Computed values

Within PBEsol, the band of the antisymmetric Co-C stretch of CH bonded to two C and Co (one mode per cell) at the reacting site after the step CoCp(CO)2 → Co(C5H5)(CO)* + CO* on clean Mo(110) surface (1.1 nm² cell) (remark: the product may have lower forms) is found to have a ⟨d⟩ of the stretching bonds of 2.064 Å. Within finite-field PBEsol, those unreacted O-H bonds that were held in place (4 per cell) around the step O-Ru(C5H5)* + H2O → O-Ru(OH)* + CpH (earlier: RuCp2 binds at O-H and loses Cp as CpH) on (101) surface of α-cristobalite SiO2 with 4.9 Q³ silanols/nm² (1.6 nm² cell) (remark: not checked against measurements; each bond is taken as a local mode) is found to have a total IR intensity of their stretching modes before the reaction step (electric field normal to the surface) of 20 km/mol. Within PBEsol, the band of the rock of CH3 bonded to O (4 modes per cell) at the reacting site after the step N-H* + Si(nPr)(OMe)3 → N-Si(nPr)(OMe)2* + MeOH on β-Si3N4(0001) with 6.0 NH2 and 6.0 NH per nm² (1.5 nm² cell) (remark: not checked against measurements; the product may have lower forms) is found to have an IR intensity per cell from the dynamic dipole normal to the surface of 14 km/mol. The point defect Ag_i in 3C-GaP was studied in DD-RSH-CAM (remark: this charge state isn't settled), where its minimum Ag–P interatomic distance in charge state +1 equals 2.46 Å and its minimum Ag–P interatomic distance in charge state -1 equals 2.30 Å. Within LDA on r²SCAN+rVV10 geometries, a free-standing (100) film of 6 cation layers cut from polar orthorhombic (Pca21) ZrO2 (polar axis c, 1×2 cell, bare, doped with 2 Dy for Zr and 1 O vacancy per 51 Å² cell, dopants in the second cation layer) (remark: the same calculation in r2SCAN+rVV10 missed its lab check; the doped film is only metastable; the doped film is only metastable with the dopants in the middle; includes a rearrangement of a face with the dopants in the middle) is found to have a Dy segregation energy relative to the film center, negative when favorable of -0.158 eV per Dy. Within harmonic transition-state theory on r²SCAN+rVV10//rev-vdW-DF2, the reaction Ru(cymene)(chd)* → Ru(chd)* + cymene* on Ru(0001) precovered with 5.7 NH per nm² (1.59 nm² cell, chd: 1,3-cyclohexadiene, cymene: p-cymene) (remark: the same calculation in rev-vdW-DF2 missed its lab check on clean surfaces' barriers; the path may rise further; only an estimate, as no saddle converged; may be too fast, as any rise to the separated fragments isn't counted) is found to have a log10 of the rate constant of the forward reaction in s⁻¹ at 200 °C of 0.9, a log10 of the rate constant of the forward reaction in s⁻¹ at 300 °C of 2.8 and a log10 of the rate constant of the forward reaction in s⁻¹ at 400 °C of 4.2. Within r²SCAN+rVV10, the band of the antisymmetric C-H stretch of CH3 bonded to N (the highest in wavenumber of 3 such; 2 modes per cell) at the reacting site after the step Hf(NMe2)4 → Hf(NMe2)3* + NMe2* on adsorbate-free GaN(10-10) (1.0 nm² cell) (remark: the product may have lower forms) is found to have an ω_harm (lowest mode of the band) of 3130 cm^-1 and a harmonic wave number of the uppermost mode in the band of 3148 cm^-1. Within r2SCAN, a Zn atom (bonded to 4 O; 3.99 Å from the defect) at an O vacancy (charge +2; the missing O was bonded to 4 In; nearest metals In at 2.6 Å, In at 2.7 Å, In at 2.7 Å, In at 2.8 Å and Zn at 3.4 Å) in amorphous In-Zn oxide (In:Zn = 1:1) (remark: not checked against measurements; a learned potential made the glass; includes a lasting rearrangement of the glass; without the cell's charged background, about 0.2 eV higher per unit of positive charge; with the core hole its sign may differ) is found to have an initial-state Zn 1s core-level shift (CLS) from the mean Zn binding energy in the defect-free film of 0.15 eV and a change in the atom's initial-state Zn 1s binding energy on introducing the defect of 0.00 eV. B on Si's site next to Pt on Si's site in diamond cubic Si (space group Fd-3m) (in its lowest form at each charge) was studied in HSE06, where its ε(+1/0) − E_VBM at ΔV/V = -1.5% (hydrostatic) equals 0.274 eV, its ε(+1/0) − E_VBM at ΔV/V = +1.5% (hydrostatic) equals 0.300 eV, its defect level (+1/0) above E_v with -2% biaxial strain in the (001) plane, in the energetically preferred orientation equals 0.110 eV, its defect level (+1/0) above E_v with +2% biaxial strain in the (001) plane, in the energetically preferred orientation equals 0.107 eV, its CTL (+1/0) from the valence band edge at -1% strain, [110] uniaxial loading, most favourable orientation equals 0.182 eV and its CTL (+1/0) from the valence band edge at +1% strain, [110] uniaxial loading, most favourable orientation equals 0.221 eV. Within r²SCAN ΔSCF on r²SCAN+rVV10 geometries, a surface Hf atom (bonded to 5 O, and to N of the adsorbate; 0.9 Å below the adsorbate-free surface's top heavy atom) beside intact adsorbed N2O on clean monoclinic HfO2(001) surface (coverage 0.95 per nm²) (remark: its lab check passed, but had no case like this; the surface is metastable, as it has a lower form; its calibration, in a metal, may not carry over; less sure for a transition metal in a compound) is found to have a Hf 4f7/2 core ionization energy (relative to the vacuum level of the surface with no adsorbate, calibrated using one experimental peak) of 22.42 eV. An O atom (bonded to 1 In and 3 Ga at 1.88 to 2.53 Å) in amorphous In-Ga oxide (In:Ga = 1:2) (defect-free, quenched sample 8) was studied in LAK on r²SCAN geometries (remark: such values missed their lab check; a learned potential made the glass), where its C_Q (e²qQ/h) of ¹⁷O equals 3.27 MHz. Within HSE06, the (La_Al–Hf_Al) defect complex in α-Al2O3 (charge 0, spin 1/2, about C3 symmetry, nucleus: O with 3 Al at 1.84 to 1.98 Å and 1 Hf at 2.06 Å, 2.06 Å from the atom with the most spin, mean of 3 alike) is found to have a ¹⁷O HFC principal value A_ii (lowest in magnitude) of 3.52 MHz, an intermediate-magnitude principal value of the ¹⁷O hyperfine tensor of 3.82 MHz, a ¹⁷O principal hyperfine coupling constant (largest in magnitude) of -3.94 MHz and a core spin-polarisation contribution to A_iso(¹⁷O) of 1.24 MHz. Within optB88-vdW on rev-vdW-DF2 geometries, an ordered monolayer of the thiol C8H18S (R-SH → RS* + ½ H2, R = octyl) on bare Cu(110) surface (remark: not checked against measurements; without the metal adatoms that real thiolates bind; a thicker slab binds a little more weakly; a small difference, which magnifies errors) is found to have a grafting energy per additional molecule between grafting densities of 3.72 and 4.46 nm⁻² (negative = favourable) of -2.6 eV and a grafting energy per additional molecule between grafting densities of 4.46 and 5.58 nm⁻² (negative = favourable) of -2.4 eV. Within ωB97M-V//ωB97X-D3(BJ), the vapor-phase conversion of Mo(CH2CHCHCH2)2 into MoH(CH2CHCHCH2)2(OH) via H2O oxidative addition is found to have an Eckart transmission coefficient at 100 °C for the highest-energy transition state of the singlet path of 3.3, an Eckart transmission coefficient at 200 °C for the highest-energy transition state of the singlet path of 2, an Eckart transmission coefficient at 300 °C for the highest-energy transition state of the singlet path of 1.6 and an Eckart transmission coefficient at 400 °C for the highest-energy transition state of the singlet path of 1.4. Within r2SCAN, N on O's site in ZrSiO4 (space group I41/amd) (net spin 1 μB at charge +2 and 0 μB at charge +1, in a metastable form at charge +2) (remark: one charge is never the lowest (negative U); the same atoms are lower as another defect; the spin is unsure; from an extrapolated curve; such values missed their lab check) is found to have a lattice relaxation energy in charge state +2, starting from the relaxed structure of charge state +1 of 1.08 eV and a Huang–Rhys factor for lattice relaxation after the charge-state change +1 → +2, evaluated in charge state +2 of 21. Within DD-PBE0 on HSE06 geometries, the (v_N–Si_Al) defect complex in 2H-AlN (charge -3, spin 1/2, about Cs symmetry, nucleus: Al with 4 N at 1.83 to 2.03 Å, 2.77 Å from the atom with the most spin) (remark: the sign means little, as η is near 1) is found to have a ²⁷Al C_Q of 9.28 MHz. The point defect Pd_Ge in Ge-I (at the measured lattice, charge 0, atom: Ge with 1 Pd at 2.41 Å and 3 Ge at 2.45 to 2.48 Å, 2.4 Å from the defect) was studied in r²SCAN ΔSCF (remark: such values missed their lab check; the ground state's spin is unsure; one k-point can split like atoms by about 0.3 eV), where its initial-state contribution to the Ge 2p core-level shift relative to the perfect crystal equals -0.02 eV. zb Zn0.67Mg0.33O with 4.17% anion substitution by Se (stress-free, one quasi-random Zn32Mg16O46Se2 cell) was studied in LDA (remark: not checked against measurements), where its ΔE relative to wurtzite equals 19.7 meV per formula unit. Within LAK with a full core hole on r²SCAN geometries, an O atom (neighbours Zn at 1.84 Å (which has 3 O), Zn at 1.89 Å (4 O), In at 2.02 Å (5 O); 3.56 Å from the defect) at an O vacancy (charge 0; the missing O was bonded to 1 In and 3 Zn; nearest metals Zn at 1.7 Å, In at 2.4 Å, Zn at 2.4 Å, Zn at 2.7 Å and Zn at 3.0 Å) in non-crystalline In-Zn oxide of metal composition In:Zn = 1:2 (1 eV broadening, energy scale calibrated to ZnO's measured peak) (remark: such values missed their lab check; a learned potential made the glass) is found to have an onset energy of the oxygen K-edge NEXAFS spectrum at the 0.25 Mb level of 531.40 eV, an intensity-weighted mean energy of the O K-edge absorption (528–548 eV) of 538.53 eV, a 1st peak energy in O K-XANES (of 3 peaks) of 532.8 eV, an energy of the 2nd of 3 maxima in the oxygen K-edge X-ray absorption spectrum of 537.3 eV and an O K-edge absorption peak energy (3rd of 3 peaks) of 540.0 eV. The ligand transfer F* + HBr → Br* + HF, which hands Br to a top Sn atom (originally bonded to 5 O and 1 F) on fluorinated rutile SnO2 (110) facet with 9.3 × 10¹⁴ F atoms/cm² (1.29 nm² cell) was studied in r²SCAN+rVV10 (remark: sensitive to the slab's thickness), where its zero-point energy contribution to the activation energy from the adsorbed state equals -0.02 eV, its zero-point contribution to the energy of the transition state above the separated reactants equals 0.01 eV, its ZPVE correction to the adsorption energy before reaction equals 0.03 eV and its reaction ZPE change, ΔZPE_rxn (separated products minus separated reactants) equals 0.05 eV. Within HSE06 on r²SCAN geometries, an O atom (bonded to 2 In and 1 Ga; 3.10 Å from the defect) at an O vacancy holding one H (charge +1; as H on metal; the missing O was bonded to 4 In; nearest metals In at 2.0 Å, In at 2.0 Å, In at 2.3 Å, In at 3.6 Å and In at 3.6 Å) in a-In–Ga–Zn–O with cation ratio In:Ga:Zn = 5:1:3 (remark: such values missed their lab check; a learned potential made the glass) is found to have a C_Q (e²qQ/h) of ¹⁷O of 5.80 MHz. An ordered monolayer of the sulfonic acid C4H10O3S (R-SO3H → RSO3* + H*, R = butyl, H* on a surface anion) on bare m-ZrO2(001) surface (2.48 molecules per nm², 2 per cell) was studied in BEEF-vdW on rev-vdW-DF2 geometries (remark: this kind of calculation missed its lab check; such changes were mostly too negative; the surface may rebuild to a lower form; includes a rearrangement of the surface), where its work function shift ΔΦ on coating (vacuum-level step, excluding band bending) equals -0.93 eV. Within BEEF-vdW on rev-vdW-DF2 geometries, an ordered monolayer of the carboxylic acid C8H8O2 (R-COOH → RCOO* + ½ H2, R = benzyl) on bare Rh(111) surface (4.6 molecules per nm², 2 per cell) (remark: this kind of calculation missed its lab check; such changes were mostly too negative) is found to have a WF shift vs. uncoated substrate of -1.29 eV. polar orthorhombic (Pca21) HfO2 with Gd on 6.25% of the cation sites and compensating vacancies on 1.56% of the O sites ((001) film at -1% biaxial strain, one quasi-random Hf30Gd2O63 cell, uniform polarization reversal through the tetragonal structure) was studied in r²SCAN+rVV10 (remark: this method missed its lab check; the tetragonal structure is distorted; real films switch at far lower fields), where its forward-switching intrinsic E_c, from the steepest gradient of the energy–polarization path equals 19.5 MV/cm and its intrinsic coercive field for backward switching, from the steepest slope of the energy path equals 10.5 MV/cm.